Simulation summary

Q: What does optB88-vdW give for the (11$\bar{2}$0) surface of Co$_4$Pt$_2$Cu (R$\bar{3}$m, no. 166) (6.5 Å thin film)?
A: The density of states within about 0.2 eV of the Fermi level is 1.107 states/eV per atom, the spin polarisation near the Fermi level is -64.19 % and the largest spin moment on one atom is 1.911 μB.

Q: What does PET-OMat-S+D3(BJ) (machine-learned potential) give for substitutional scandium on the magnesium site in γ-dimagnesium silicate (1/8 substitution)?
A: The substitution energy is -0.18 eV.

Task: estimate the DFT-HSE06 result for the (100) surface of Fe$_2$NiAs (I$\bar{4}$, no. 82) (9.1 Å thin film).
Answer: net magnetic moment 1.62 μB/atom

Task: estimate the r2SCAN+D3(BJ)-ATM result for a neutral Se vacancy (4-fold site) in K3BiAs6Se12 (P-3) (44-atom cell).
Answer: calculated widest gap near the Fermi level 1.429 eV and calculated gap between filled and empty levels 1.429 eV

Task: estimate the vdW-DF-cx result for the (11$\bar{2}$0) surface of CsRbAuCl (R3m, no. 160) (12.0 Å thin film).
Answer: ionization energy 4.12 eV

Task: estimate the DFT-r2SCAN result for substitutional carbon on the germanium site (site 1 of 5) in Sn$_5$Ge$_5$Si$_2$ (P3m1, no. 156) (1/15 substitution).
Answer: calculated gap between filled and empty levels 0.000 eV

Task: estimate the HISS+SOC result for the (110) surface of YAgS$_2$ (C2/m, no. 12) (11.5 Å thin film).
Answer: calculated smallest direct gap 3.731 eV

Q: What does DFT (LDA) give for a neutral Te interstitial in Y8ZnTe4Se3 (R-3m) (32-atom cell)?
A: The density of states within about 0.4 eV of the Fermi level is 0.495 states/eV per atom.

Q: What does DFT-r2SCAN give for a film, in (10$\bar{1}$0) orientation, of Mn$_3$Cu$_4$Ge$_2$ (around 12 Å in thickness, indices relative to the ordered structure's axes)?
A: The calculated band gap is 0.00 eV.

Q: What does DFT-HSE06 give for Ti substituting for Nb in Nb8Fe2PdSb4 (C2) (1 in 16)?
A: The density of states within about 0.4 eV of the Fermi level is 0.426 states/eV per atom.

Q: What does DFT-PBEsol give for Mg$_3$Zn$_8$Al (R3m, no. 160) (remark: doubtful)?
A: The density of states within about 0.4 eV of the Fermi level is 0.275 states/eV per atom.

Task: estimate the BLYP result for a neutral vacant chromium site in Nb$_2$CrMn (P4/mmm, no. 123) (32 atoms per supercell, pure elements as reference) (remark: doubtful: it includes the strain energy of another functional's geometry).
Answer: formation energy 0.82 eV

Task: estimate the MN12-SX result for SiSTe (P21/c).
Answer: calculated band gap 2.72 eV

Task: estimate the DFT-HSE06 result for the (10$\bar{1}$0) surface of Sr$_3$RhIn$_3$Sn$_2$ (P$\bar{6}$2m, no. 189) (6.7 Å thin film).
Answer: calculated band gap 0.00 eV

Q: What does PET-OMat-S (machine-learned potential) give for Hg2MgZnSe4 (I-4)?
A: The formation energy is -0.58 eV/atom.

Task: estimate the DFT (LDA) result for the (010) surface of CrGa$_2$Sb$_2$ (Ibam, no. 72) (5.8 Å thin film) (remark: doubtful).
Answer: spin polarisation near the Fermi level 54.64 %